Computed values

Compound	System	Method	Remark	IIR per cell (E ⊥ surface) [km/mol]
α-cristobalite SiO2(101) with 4.9 single silanols per nm²	band of the antisymmetric deformation of CH3 bonded to Si (4 modes per cell) at the reacting site after the step O-H* + SiMe2(NMe2)2 → O-SiMe2(NMe2)* + HNMe2, 1.6 nm² cell	rev-vdW-DF2	not checked against measurements; the product may have lower forms	4.7
Si(100)-(2×1), with one H on each dimer atom	band of the twist of CH2 bonded to two C (mixed with the twist of CH2 bonded to C and Si; one mode per cell) at the reacting site after the step Si-H* + Si(nPr)Cl3 → Si-Si(nPr)Cl2* + HCl, 1.2 nm² cell	rev-vdW-DF2	not checked against measurements; the product may have lower forms	0.2
β-Si3N4(0001) surface terminated with 6.0 NH2 and 6.0 NH per nm²	band of the antisymmetric Mo-F stretch of F bonded to Mo (mixed with the wag of NH2 bonded to Si; motion of the slab's own bonds; 5 modes per cell) at the reacting site before the step N-MoF5* + N2H4 → N-MoF4(NHNH2)* + HF (earlier: MoF6 binds at N-H and loses F as HF; one surface proton had also moved), slab model with a cell area of 1.5 nm²	r2SCAN+rVV10	not checked against measurements; less sure, as it couples to atoms that were held	70